Calculated properties

r²SCAN-D4/SMD//B3LYP-D4 gives the wet-etch step in which aqueous OH⁻ cleaves SiH3-Cl at the Si-Cl bond (explicit solvation by 3 extra waters, 1 molar etchant, direct channel, not via an adduct) (remark: this method missed its lab check) a Gibbs energy change ΔG for forming the prereaction complex from the separated reactants at 25 °C of 32.2 kJ/mol and a ΔG_PC relative to isolated reactants (T = 25 °C) of -89.5 kJ/mol.
r2SCAN predicts that interstitial O at the Σ11 (113)[1-10] symmetric tilt grain boundary in fluorite CoSi2 (one solute atom per 0.94 nm²) (remark: not checked against measurements; the host has moments that may be an artifact; the fracture surfaces are metastable) has a Rice-Wang change in work of separation per solute atom, solute at its most stable site on either fracture surface (negative if embrittling) of -1.75 eV, a change in work of separation per unit area (solute at its most stable site on either fracture surface) of -0.30 J/m² and a solute segregation energy to the free surface of CoSi2, interstitial bulk reference, most favourable site on either fracture surface (negative favours segregation) of -2.91 eV.
LAK on r²SCAN geometries predicts that Al-doped 3C-SiC (F-43m, 7.6×10²⁰ cm⁻³, 1.56% of Si sites substituted) (periodically repeated neutral dopants, lattice constants fixed at the undoped r2SCAN values, no SOC) (remark: the same calculation in HSE06 missed its lab check) has a rigid-band m*_opt of the dopant-free host at matched hole concentration of 0.692 m_e and a rigid-band unscreened plasma energy of the pristine host at equal hole density of 1.23 eV.
PBEsol gives Ca-doped polar orthorhombic Hf0.5Zr0.5O2 (Pca2₁) with Ca on 6.25% of cation sites and charge-compensating vacancies on 3.12% of O sites (ε_biax = +2%, (111) film, one Hf15Zr15Ca2O62 SQS, monodomain, axes: 1 long, 3 along P (P = 0 in fluorite)) (remark: not checked against measurements) an out-of-plane d33,f of a substrate-clamped film of 4.75 pm/V.
r2SCAN predicts that an O atom (bonded to 2 In and 1 Ga; 2.84 Å from the defect) at an O vacancy holding two H (charge 0; as two H on metals; the missing O was bonded to 1 In and 3 Zn; nearest metals Zn at 1.9 Å, Zn at 2.1 Å, In at 2.1 Å, Zn at 2.8 Å and Zn at 3.3 Å) in a-In–Ga–Zn–O with cation ratio In:Ga:Zn = 3:1:1 (remark: not checked against measurements; a learned potential made the glass; with the core hole its sign may differ) has an initial-state O 1s binding energy relative to the average for oxygen in the defect-free film of -0.31 eV and a defect-induced initial-state shift in the O 1s binding energy of the same atom of -0.26 eV.
ωB97M-V/SMD//B3LYP-D4 predicts that the first transition state in the aqueous cleavage of the Ge-Ge bond of Ge(GeH3)(OH)2-GeH3 (a cluster model of germanium) by HF2⁻ with NH4⁺ (3 further explicit waters, etchant at 1 mol/L, its parts already together, direct path with no adduct; at this point: Ge-F forms and Ge-Ge breaks) has a WBI of the Ge–Ge bond to the leaving group of 0.11, a q_IAO(central Ge) of 1.33 e, a charge of the departing Ge atom in the intrinsic atomic orbital basis of -0.39 e and a Ge-F Wiberg bond order (forming bond) of 0.56.
r²SCAN + spin-orbit coupling gives NbRhSi (Pnma) (relaxed using the r2SCAN functional, b the shortest axis and c the longest) a v_F (Fermi-surface average) of 3.06 ×10⁵ m/s.
RPBE on PBEsol geometries predicts that Ta on Al's site at the 1/2⟨110⟩ 60° dislocation in Al (aluminum) (Fm-3m) (Burgers vector b = 1/2⟨110⟩, ξ = ⟨110⟩, glide on (111), linear defect density of 1 per 8.5 Å) (remark: the same calculation in r2SCAN missed its lab check; only the best place tried, as it's hardly bound or is repelled) has a binding energy to the dislocation (positive = attractive) of -0.01 eV.
r²SCAN+rVV10 on rescaled rev-vdW-DF2 geometries gives Zn in place of one Ti atom 4.0 Å below the Al-terminated Al3Ti(110) surface (remark: the same calculation in rev-vdW-DF2 missed its lab check on pure metals) a reaction energy ΔE for host + Zn(s) → Zn-substituted host + Ti(s) of 1.95 eV.
harmonic transition-state theory on r²SCAN+rVV10//rev-vdW-DF2 predicts that the reaction CCH2CH2CHCCH2CHC* → CCH2CH2CCCH2CHC* + H* on Ir(211) (remark: the same calculation in rev-vdW-DF2 missed its lab check on barriers) has a log10 of the forward rate constant in s⁻¹ at 200 °C of 4.4, a log10 of the forward rate constant in s⁻¹ at 300 °C of 5.9, a log10 of the forward rate constant in s⁻¹ at 400 °C of 7.0 and a log10 of the site-normalized backward rate constant in s⁻¹ at unit coverages, 300 °C of -2.0.
r2SCAN gives a substitutional zirconium impurity at the gallium site in GaAl7N8 (Cm) (ordered phase of the alloy) (remark: this charge state isn't settled) a d_NN(Zr–N) at q = 0 of 2.06 angstrom and an off-center distance of the Zr dopant, charge state 0 of 0.21 angstrom.
ωB97X-D3(BJ) gives gaseous Ti(CH3N(CH3)NH)F3 a dipole moment of 5.63 D.
PBE0-D3(BJ)/SMD//B3LYP-D4 predicts that the aqueous cleavage of the Si-O bond of Si(CH2SiH3)(OH)2-OSiH3 (a cluster model of a low-k film or a silane's monolayer) by HF2⁻ (with 3 extra explicit water molecules and 1 M etchant, via an associative route) (remark: this method missed its lab check) has a ΔG_PC relative to isolated reactants (T = 25 °C) of 11.3 kJ/mol.
CCSD(T)//ωB97X-D3(BJ) gives the gas-phase dissociative electron attachment e⁻ + ZnMe(NMe2) → Zn(NMe2)⁻ + CH3 (remark: not checked against measurements) a 0 K thermochemical threshold energy of 1.91 eV.
r2SCAN predicts that interstitial O in Hf2Si (I4/mcm) has an Ω_rel (supercell size: 192 sites) of 8.6 Å3 and a distance from the point-defect atom to the closest hafnium atom of 2.05 angstrom.
ωB97M-V//ωB97X-D3(BJ) gives the gas-phase dissociation SiCl2(SMe2) → SiCl2 + Me2S (remark: not checked against measurements) an energy required to break the bond at T = 0 K of 0.71 eV.
RPBE + transition-state theory with a kT/h prefactor gives an ordinary Ge–Ge bond in the vicinity of the interface of nitrided GeO2 with (001) germanium (1.1 Å into the Ge from interface 2, total charge 0, reaction: Ge-Ge + H2 → Ge-H + H-Ge) (remark: one path at one site in one model; not checked against measurements) a log10 k_f (k_f in s⁻¹, ZPE-corrected) at 125 °C of -17.2, a log10 k_f (k_f in s⁻¹, ZPE-corrected) at 400 °C of -4.7, a common logarithm of the zero-point-corrected back-reaction rate in s⁻¹ at 125 °C of -3.2 and a common logarithm of the zero-point-corrected back-reaction rate in s⁻¹ at 400 °C of 3.6.
r²SCAN molecular dynamics predicts that the recoil ejection of N from the surface of clean AlN(10-10) surface (PKA: outermost N with 3 N–Al bonds to the surface, E_PKA = 11.28 eV, direction: outward normal, cell: 0.93 nm², temperature: 0 K, one trajectory) has a restoring force on the nitrogen atom at t = 51.02 fs of 0.73 eV/Å, a restoring force on the nitrogen atom at t = 61.87 fs of 0.40 eV/Å and a restoring force on the nitrogen atom at t = 75.2 fs of 0.21 eV/Å.
r2SCAN gives the B_Si substitution at the CSL Σ5 (310)[001] symmetric tilt boundary in CaF2-structured NiSi2 (Si-site substitution, d = 1.0 Å from the GB plane, GB area per solute 0.92 nm²) (remark: not checked against measurements) a solute segregation energy, referenced to a substitutional site in bulk NiSi2 (negative values favour segregation) of -0.35 eV.
r2SCAN predicts that an O atom (bonded to 2 In and 2 Zn; 2.61 Å from the defect) at an O vacancy holding one H (charge +1; as H on metal; the missing O was bonded to 1 In and 2 Ga; nearest metals Ga at 1.9 Å, Ga at 2.1 Å, In at 2.3 Å, Zn at 2.8 Å and Zn at 3.1 Å) in amorphous InGaZnO4 (remark: not checked against measurements; a learned potential made the glass; includes a lasting rearrangement of the glass; without the cell's charged background, about 0.2 eV higher per unit of positive charge; with the core hole its sign may differ) has an initial-state O 1s binding energy relative to the average for oxygen in the defect-free film of 0.11 eV and a defect-induced initial-state shift in the O 1s binding energy of the same atom of 0.01 eV.
LDA on r²SCAN geometries predicts that slip by 1/2[1-11] on (110) in Ta (Im-3m) (remark: not checked against measurements) has an unstable SFE with out-of-plane relaxation only of 767 mJ/m².
ωB97M-V/SMD//B3LYP-D4 gives the aqueous cleavage of the Si-N bond of Si(NHSiH3)(OH)2-NHSiH3 (a cluster model of silicon nitride) by H3PO4 (3 further explicit waters, etchant at 1 mol/L, associative path) (remark: this method missed its lab check; ωB97M-V's Si-N barriers are far below those from measured etch rates) a Gibbs free energy of activation ΔG‡ at 25 °C for the greatest climb from the reactants or any previously reached minimum of 42.8 kJ/mol, a per-bond log10 TST rate (rate in s⁻¹) for 1 M etchant at T = 25 °C of 5.3 and a log_10 of the per-bond second-order Eyring rate constant (M⁻¹ s⁻¹) at 25 °C in the dilute limit of 5.3.
LAK on r²SCAN geometries predicts that the O atom (of those within 4 Å) whose 1s level changes most at an O vacancy (charge 0) in amorphous In2O3 (remark: such values missed their lab check; a learned potential made the glass; most sites may ionize in a larger cell; some sites aren't minima in HSE06; some sites include a lasting rearrangement of the glass) has a mean magnitude of the ¹⁷O quadrupolar coupling constant C_Q over 12 sites of 3.47 MHz, a smallest absolute ¹⁷O NQCC (C_Q) of 12 oxygen sites of 1.19 MHz, an upper end of the range of ¹⁷O C_Q magnitudes across 12 sites of 5.45 MHz, a spread (1 s.d.) in the absolute value of the nuclear quadrupole coupling constant C_Q of ¹⁷O among 12 sites of 1.20 MHz, a size of the quadrupole coupling C_Q of ¹⁷O (mean over the 5 sites where it's bonded to 3 In) of 4.38 MHz and a size of the quadrupole coupling C_Q of ¹⁷O (mean over the 7 sites where it's bonded to 4 In) of 2.81 MHz.
r²SCAN+rVV10 gives a 2 QL α-In2Se3 film (AbBcA BaCcB from bottom to top, four-coordinate sides on the outside) (bottom-up stacking notation, uppercase anions, clamped-ion calculation with symmetric dual-gate doping and 300 K carriers, vacuum potentials extrapolated to the plane halfway between the outermost atoms and taken as top minus bottom) (remark: this method missed its lab check) an electrostatic potential jump at a sheet electron density of 3×10¹³ cm⁻² of 10.4 mV.
LAK on r²SCAN geometries predicts that a Ga atom (neighbours O at 1.90, 1.91 and 1.94 Å; H at 1.88 Å; nearest metal Zn at 2.77 Å; 1.88 Å from the defect) with the most spin in its sphere at an O vacancy holding one H (charge 0; as H on metal; the missing O was bonded to 3 Ga; nearest metals Ga at 1.8 Å, Ga at 1.9 Å, Ga at 2.8 Å, Ga at 2.9 Å and Zn at 3.4 Å) in amorphous gallium-zinc oxide (5:1 Ga:Zn) (remark: not checked against measurements; a learned potential made the glass; the structure isn't a minimum in HSE06; the isotropic part lacks core polarization; this form is never the stable one in HSE06) has an isotropic hyperfine parameter for ⁶⁹Ga of 1916 MHz, a gallium-69 principal hyperfine value of least magnitude of 1856 MHz, a ⁶⁹Ga HFC tensor principal value of intermediate magnitude of 1863 MHz and a largest-magnitude principal value of the ⁶⁹Ga hyperfine tensor of 2030 MHz.
r²SCAN+rVV10//rev-vdW-DF2 predicts that CH3CH(CH3)OH* on Ru(0001) (remark: the same calculation in rev-vdW-DF2 missed its lab check) has an adsorption energy E_ads (negative = bound) of -1.10 eV and an E_form (ref. CH4(g), H2O(g), H2(g)) of 1.27 eV.
r²SCAN + a Boltzmann size-effect model gives Ta3Be2 (P4/mbm) ((110) top surface, current in that plane and perpendicular to [001], single crystal with fully diffuse surfaces) (remark: not checked against measurements; its bulk resistivity comes from a calculation that missed its lab check; the phonons aren't converged) a ρ_film (5 nm, 295 K) of 45.9 micro-ohm cm, a ρ_film (10 nm, 295 K) of 42.0 micro-ohm cm and a ρ_film (20 nm, 295 K) of 40.1 micro-ohm cm.
RPBE on r²SCAN+rVV10 geometries gives lone cobalt atom on a free-standing one-layer 1H-MoTe2 membrane with one missing Te atom in the top face (remark: the same calculation in r2SCAN+rVV10 missed its lab check) an E_b at the lowest-energy site, relative to the free atom (positive = bound) of 3.64 eV, a penetration transition-state energy vs. free atom of -0.95 eV, a relative energy of the deepest site (zero: adatom on pristine sheet) of -2.01 eV and an energy of the penetration transition state referenced to the adatom on the pristine sheet of 0.68 eV.
RPBE//rev-vdW-DF2 gives an adlayer of tmeda on Co(0001) (0.85 nm² cell, tmeda: tetramethylethylenediamine) (remark: not checked against measurements) an average adsorption energy per adsorbate at a coverage of 1.2 nm⁻² (negative if bound) of 0.56 eV and an average adsorption energy per adsorbate at a coverage of 2.4 nm⁻² (negative if bound) of 0.58 eV.
rev-vdW-DF2 gives the reaction cyclo[C(CH2CH3)CH2CH2CH2CH]* → cyclo[C(CH2CH3)CH2CH2CHCH]* + H* on Rh(111) (remark: not checked against measurements) an energy of reaction with all species adsorbed separately of -0.41 eV.
r²SCAN+rVV10 gives a free-standing (010) film of 4 cation layers cut from polar orthorhombic (Pca21) Hf0.5Zr0.5O2 (polar axis c, Hf and Zr in alternate planes, in-plane lattice relaxed, with areas as cut, bare) (remark: not checked against measurements) a mean bond length in cation plane 1 from each surface, averaged over both sides of 2.079 angstrom and a mean bond length in cation plane 2 from each surface, averaged over both sides of 2.143 angstrom.
r²SCAN+rVV10 gives Sc-doped polar orthorhombic Hf0.5Zr0.5O2 (Pca2₁) with Sc on 6.25% of cation sites and charge-compensating vacancies on 1.56% of O sites ((111) layer biaxially strained by -3%, one Hf15Zr15Sc2O63 quasirandom cell, no configurational averaging) an effective coordination number of Sc of 6.3, a mean Sc bond length of 2.114 angstrom, an effective coordination number of Hf of 6.7, a mean Hf bond length of 2.107 angstrom, an effective coordination number of Zr of 6.7 and a mean Zr bond length of 2.120 angstrom.